Simulation summary

Crystal; Space group; Theory; Result
monoclinic lithium nickel oxide Li3Ni4O8; C2/m; r2SCAN+U; "nearest neighbours (Ni–O) 1.86 Å; nearest neighbours (Li–O) 2.07 Å"
monoclinic Sb2ScTe6Tl3; C2/m; r2SCAN+rVV10; "nearest neighbours (Sc–Te) 2.96 Å; nearest neighbours (Sb–Te) 3.06 Å; nearest neighbours (Tl–Te) 3.37 Å"
monoclinic strontium uranium zirconium oxide Sr2UZrO6; P21/c; r2SCAN+U; "nearest neighbours (Zr–O) 2.11 Å; nearest neighbours (U–O) 2.25 Å; nearest neighbours (Sr–O) 2.50 Å"
rhombohedral chromium vanadium selenide CrV3Se6; R3; r²SCAN; "nearest neighbours (Cr–Se) 2.51 Å; nearest neighbours (V–Se) 2.53 Å"
monoclinic C14H12CdN6O6; P21/c; r2SCAN+rVV10; "nearest neighbours (O–H) 0.98 Å; nearest neighbours (N–H) 1.03 Å; nearest neighbours (C–H) 1.08 Å; nearest neighbours (C–O) 1.24 Å; nearest neighbours (C–N) 1.31 Å; nearest neighbours (C–C) 1.38 Å"
YbPb2P2; R-3m; r2SCAN+rVV10; "nearest neighbours (Pb–P) 2.77 Å; nearest neighbours (Yb–P) 2.85 Å"
monoclinic K3PmSb2Te6; C2/m; r2SCAN+rVV10; "nearest neighbours (Sb–Te) 3.09 Å; nearest neighbours (Pm–Te) 3.16 Å; nearest neighbours (K–Te) 3.46 Å"
trigonal titanium niobium tin nitride Ti3NbSn2N2; P3m1; r²SCAN; "nearest neighbours (Ti–N) 2.07 Å; nearest neighbours (Nb–N) 2.21 Å; nearest neighbours (Ti–Sn) 2.94 Å"
YAg5Ga7; Imm2; r²SCAN; "nearest neighbours (Ga–Ga) 2.54 Å; nearest neighbours (Ag–Ga) 2.66 Å; nearest neighbours (Y–Ga) 3.12 Å"
orthorhombic intermetallic Mg3IrGa; Pmmn; r²SCAN; "nearest neighbours (Ir–Ga) 2.47 Å; nearest neighbours (Mg–Ir) 2.60 Å"
orthorhombic AsLa3S6; Cmc21; r2SCAN+rVV10; "nearest neighbours (As–S) 2.27 Å; nearest neighbours (La–S) 2.82 Å"
monoclinic Bi2SbTe6Tl3; C2/m; r2SCAN+rVV10; "nearest neighbours (Sb–Te) 3.09 Å; nearest neighbours (Bi–Te) 3.15 Å; nearest neighbours (Tl–Te) 3.36 Å"